Relaxed structures from a DFT study of the aqueous cleavage of the In-O bond of In(OH)2(H2O)-OIn(OH)2(H2O) (a cluster model of In2O3) by HCl; 3 further explicit waters, its parts already together

They can include metastable forms and fragments. Learned potentials proposed many of the starting structures.

An intermediate (1 Cl, 15 H, 2 In and 10 O atoms, singlet), relaxed in B3LYP-D4 in a continuum of water:
28
pbc="F F F"
O 1.379 -3.166 1.974
In 1.106 -1.482 0.837
O 0.67 -2.679 -1.023
O 2.548 -0.4 -0.214
O -0.785 -0.58 0.537
In -1.133 0.708 -1.232
O 1.06 1.334 -1.417
O -1.494 2.224 0.194
O -0.72 -1.043 -2.354
Cl -1.838 2.082 -3.211
O 0.54 2.367 1.841
O -3.365 -0.017 -0.993
O 1.336 -0.028 2.584
H 1.489 -2.907 2.902
H 0.134 -3.469 -0.855
H 1.692 0.672 -0.959
H 2.964 -0.962 -0.886
H 1.212 2.189 -0.982
H -1.677 3.065 -0.251
H -0.336 -0.822 -3.215
H 0.096 -2.049 -1.626
H -1.062 -0.098 1.332
H 0.264 2.913 2.591
H -0.254 2.343 1.213
H -3.447 -0.62 -0.235
H -3.674 -0.532 -1.757
H 2.255 0.056 2.884
H 1.04 0.902 2.32

The products' complex (1 Cl, 15 H, 2 In and 10 O atoms, singlet), relaxed in B3LYP-D4 in a continuum of water:
28
pbc="F F F"
O -0.701 -1.653 -0.337
In 0.472 -1.012 1.259
O 1.912 0.112 -0.024
O 1.788 -2.909 0.893
O -0.976 0.659 1.561
In -0.485 2.012 -2.145
O -1.794 0.148 -1.802
O -0.99 2.503 -0.161
O 1.047 0.58 -2.358
Cl 1.041 4.005 -2.435
O 1.522 -0.653 3.005
O -1.742 2.547 -3.705
O -0.876 -2.333 2.625
H -0.205 -2.257 -0.91
H -0.873 -2.061 3.558
H -1.356 -0.564 -1.208
H 2.269 -3.185 1.692
H -2.641 0.362 -1.383
H -0.865 1.078 2.429
H 1.775 0.956 -2.876
H 1.573 0.31 -0.989
H 1.28 -3.689 0.615
H 2.313 -0.132 2.801
H -0.467 3.264 0.135
H -2.412 1.855 -3.815
H 2.16 0.969 0.359
H -0.956 1.428 0.857
H -1.81 -2.34 2.359

The products' complex (1 Cl, 15 H, 2 In and 10 O atoms, singlet), relaxed in B3LYP-D4 in a continuum of water:
28
pbc="F F F"
O -0.004 -2.025 -0.525
In 0.869 -1.149 1.166
O 2.628 -0.565 -0.105
O 2.03 -2.366 2.362
O 0.775 0.859 1.735
In -0.098 1.537 -1.747
O -0.819 -0.491 -2.367
O 0.864 2.673 -0.041
O 1.788 0.707 -2.148
Cl -0.466 3.134 -3.542
O -1.119 -1.566 2.237
O -1.829 1.578 -0.586
O -2.932 -0.407 0.735
H -0.734 -2.602 -0.255
H 3.126 -1.335 -0.42
H -0.514 -1.151 -1.621
H 1.458 -2.907 2.928
H -1.789 -0.529 -2.373
H 0.867 1.97 0.721
H 2.425 1.418 -2.316
H 2.318 -0.055 -0.95
H -1.167 -1.179 3.125
H -1.85 -1.126 1.696
H 1.795 2.882 -0.219
H -1.848 2.379 -0.04
H -3.258 -1.03 0.068
H -0.021 1.008 2.268
H -2.496 0.338 0.214

The reactants' complex (1 Cl, 15 H, 2 In and 10 O atoms, singlet), relaxed in B3LYP-D4 in a continuum of water:
28
pbc="F F F"
O 2.468 0.992 -0.325
In 1.779 -0.202 1.233
O 2.698 -0.822 2.952
O 1.231 1.761 2.284
O -0.303 -0.543 0.935
In -1.144 -0.317 -1.055
O -2.379 -0.081 -2.712
O 0.247 -1.78 -1.717
O 0.181 1.472 -1.449
Cl -0.717 3.591 0.721
O -2.685 -1.896 -0.352
O -2.536 1.146 0.116
O 2.12 -2.023 -0.049
H 3.06 0.481 -0.898
H -0.122 2.235 -0.902
H 0.835 1.634 3.162
H 0.593 2.338 1.784
H -1.939 0.494 -3.356
H 0.551 -1.597 -2.618
H 3.01 -1.733 2.837
H 1.119 1.288 -1.095
H -0.826 -0.047 1.584
H -2.912 -2.54 -1.044
H -2.368 -2.426 0.399
H -2.046 1.974 0.36
H -3.275 1.437 -0.444
H 1.992 -2.858 0.429
H 1.37 -1.978 -0.779
